formula & symmetry & case & functional & result \\
\hline
Cu6V2S4TeSe3 & Cm & - & r2SCAN meta-GGA & calculated energy band gap 0.93 eV \\
CsK2Cl3 & Immm & (010) surface, 9.8 Å film & optPBE-vdW & valence band maximum below the vacuum level 6.10 eV \\
Ta4Mo3 & R-3m & (0001) surface, 19.6 Å film & DFT (PBEsol) & workfunction 3.80 eV \\
MgZnAl & P31m, trigonal & neutral Al-on-Zn antisite defect (next to 3 Al and 6 Mg), 27-atom cell & LAK & density of states N(E) averaged over approximately E_F ± 0.4 eV 0.296 states/eV per atom \\